{"compound": "monoclinic cadmium nickel aluminum oxide (CdNiAlO₄)", "space_group": "C2/c", "method": "r2SCAN+U", "volume [Å³ per atom]": 10.7}
{"compound": "CuBr", "space_group": "R3m", "lab value": "CuBr (cubic, F-43m): formation enthalpy -105 kJ/mol", "method": "PBE+D3", "formation energy [eV per atom]": -0.09}
{"compound": "orthorhombic BaSnSiS₄", "space_group": "Ama2", "method": "PBE", "density [g/cm³]": 3.54, "energy above competing phases [meV/atom]": 10, "cohesive energy [eV/atom]": 4.22}
{"compound": "LaBiNi2O6", "space_group": "C2/m", "method": "r2SCAN+rVV10", "largest atomic moment [μB]": 1.63, "magnetisation [T]": 0.00, "lead of parallel spins over the best other order [meV per magnetic atom]": -2}
{"compound": "monoclinic Zr-Nb-Ru compound ZrNb₅Ru₄", "space_group": "P2/m", "system": "spin-restricted", "method": "r²SCAN", "formation energy [eV per atom]": -0.35}
{"compound": "Co5O8", "space_group": "C2", "method": "r2SCAN+U", "volume [Å³ per atom]": 9.9}
{"compound": "hexagonal rubidium calcium arsenide (RbCaAs)", "space_group": "P6₃/mmc", "method": "r²SCAN", "volume [Å³ per atom]": 35.4}
{"compound": "monoclinic calcium zinc germanide (Ca₂ZnGe)", "space_group": "P2₁/m", "method": "the RPA on formation and cohesion (on PBEsol's orbitals)", "formation energy by the RPA [eV per atom]": -0.49, "cohesive energy by the RPA [eV per atom]": 2.44}
{"compound": "tetragonal beryllium indium telluride (BeIn₂Te₄)", "space_group": "I4̄", "method": "HSE06", "calculated band gap [eV]": 1.76}
{"compound": "tetragonal Sr-Ag-Zn compound SrAg₂Zn₂", "space_group": "I4/mmm", "method": "r²SCAN", "states at Fermi level [per eV per atom]": 0.434}
{"compound": "tetragonal Na-Au compound Na₅Au₃", "space_group": "I4/mcm", "method": "r²SCAN", "formation energy [eV per atom]": -0.28}
{"compound": "rhombohedral vanadium fluoride (VF₃)", "space_group": "R3̄c", "lab value": "density 3.363 g/cm³ (hexagonal)", "method": "HSE06+D3", "calculated least direct gap [eV]": 3.09, "density [g/cm³]": 3.62}
{"compound": "tetragonal beryllium aluminum selenide (BeAl₂Se₄)", "space_group": "I4̄", "method": "r2SCAN+rVV10", "volume [Å³ per atom]": 22.1}
{"compound": "TaVW4Ga2", "space_group": "P-4m2", "method": "r²SCAN", "formation energy [eV per atom]": -0.08}
{"compound": "tetragonal platinum sulfide (PtS)", "space_group": "P4₂/m", "lab value": "PtS (tetragonal, B17, P42/mmc): band gap 0.64 eV (polycrystal, thermal gap, p-type)", "method": "HSE06", "calculated least direct gap [eV]": 1.38}
{"compound": "triclinic manganese titanium oxide (Mn₃Ti₅O₁₂)", "space_group": "P1", "method": "r2SCAN+U", "density [g/cm³]": 4.58}
{"compound": "cubic copper silicide (Cu₃Si)", "space_group": "Pm3̄m", "method": "r²SCAN", "bulk modulus [GPa]": 164}
{"compound": "trigonal CoPO₄", "space_group": "P3₁21", "method": "r²SCAN", "density [g/cm³]": 3.16, "energy above competing phases [meV/atom]": 42, "cohesive energy [eV/atom]": 5.09}
{"compound": "V4Se8SI4", "space_group": "P4/nmm", "method": "r2SCAN+rVV10", "largest atomic moment [μB]": 1.38, "magnetisation [T]": 0.00, "lead of parallel spins over the best other order [meV per magnetic atom]": -52}
{"compound": "orthorhombic aluminum niobium oxide (AlNbO₄)", "space_group": "Pnnm", "method": "r2SCAN+rVV10", "magnetic moment [μB per atom]": 0.00}
{"compound": "La2NiSn4", "space_group": "Amm2", "method": "r²SCAN", "magnetic moment [μB per atom]": 0.00}
{"compound": "perovskite ScCrO₃", "method": "r2SCAN+U", "magnetic moment [μB per atom]": 0.00}
{"compound": "tetragonal La-Ir-In compound LaIr₃In₄", "space_group": "P4/mmm", "method": "r²SCAN", "density [g/cm³]": 11.13, "cohesive energy [eV/atom]": 4.81, "states at Fermi level [per eV per atom]": 0.65}
{"compound": "Ca2WPN5", "space_group": "P4/nmm", "method": "r²SCAN", "formation energy [eV per atom]": -1.00}
{"compound": "tetragonal lithium nickel fluoride (Li₂NiF₆)", "space_group": "P4₂/mnm", "method": "r²SCAN", "density [g/cm³]": 3.50, "energy above competing phases [meV/atom]": 9, "cohesive energy [eV/atom]": 3.88}
{"compound": "orthorhombic RhSbSe₃", "space_group": "Pnma", "method": "HSE06", "calculated least direct gap [eV]": 1.32}
{"compound": "Rb2PdP2", "space_group": "Cmcm", "method": "r2SCAN+rVV10", "formation energy [eV per atom]": -0.62}
{"compound": "tetragonal Cs-Mg-Au-Bi compound CsMg₂AuBi₂", "space_group": "I4/mmm", "method": "r2SCAN+rVV10", "formation energy [eV per atom]": -0.39}
{"compound": "ZrIrSb", "space_group": "F-43m", "method": "PBE", "density [g/cm³]": 10.47, "energy above competing phases [meV/atom]": -275, "cohesive energy [eV/atom]": 6.36}
{"compound": "orthorhombic yttrium indium nitride (YIn₂N₃)", "space_group": "Cmc2₁", "method": "r²SCAN", "formation energy [eV per atom]": -0.64}
{"compound": "triclinic rubidium bismuth bromide (Rb₃Bi₂Br₉)", "space_group": "P1", "method": "r2SCAN+rVV10", "formation energy [eV per atom]": -1.34}
{"compound": "cubic manganese oxide (Mn₇O₈)", "space_group": "Fm3̄m", "system": "element: Mn", "method": "PBEsol+U+V", "mean U by linear response [eV]": 6.20, "mean V to the ligands by linear response [eV]": 0.68, "d share of the valence-band top by PBEsol+U+V [%]": 30}